| crystal | case | theory | remark | result |
|---|---|---|---|---|
| amorphous In-Zn-O with In:Zn = 1:1 | O atom (neighbours Zn at 1.87 Å (which has 4 O), Zn at 1.95 Å (4 O), In at 2.03 Å (5 O)), melt-quench model no. 5, without defects, 1 eV smearing, energy calibration from the experimental ZnO peak position | r2SCAN with a full core hole | not checked against measurements; a learned potential made the glass | cross section at the 1st of 4 maxima in the O K-edge NEXAFS spectrum 0.84 Mb; oxygen K-edge photoabsorption cross section at peak 2 of 4 0.66 Mb; σ_abs at the 3rd of 4 O K-edge peaks 0.58 Mb; O K-edge NEXAFS peak height (absolute cross section, 4th of 4 peaks) 0.43 Mb |
| amorphous oxide with a metal composition of In:Ga:Zn = 2:1:2 | O atom (bonded to 1 Ga and 3 Zn at 1.89 to 2.22 Å), defect-free, melt-quenched sample 6 | HSE06 on r2SCAN geometries | such values missed their lab check; a learned potential made the glass | ¹⁷O C_Q -2.08 MHz |
| Al-doped polar orthorhombic ZrO2 (Pca2₁) with Al on 12.5% of cation sites, compensating vacancies on 3.12% of O sites, and the dopants filling adjacent cation planes normal to b in turn | no applied stress, Zr28Al4O62 supercell, polarity inversion in 32 f.u. via the lowest-energy unconstrained route found | r2SCAN | not checked against measurements; the polar phase is strongly distorted | energy barrier to polarisation reversal, ΔEb 86.0 meV per formula unit |
| InGaZnO4 (R3m) with B on 11.1% of the Ga sites (1.4×10²¹ cm⁻³) | crystal with Ga and Zn in separate layers, periodic array of neutral dopants, at the undoped r2SCAN lattice, site symmetry m, no spin-orbit coupling | TASK on r2SCAN geometries | not checked against measurements; another form is close in energy, and other methods may prefer it | host-band free-carrier density normalised to the dopant density 0.00 |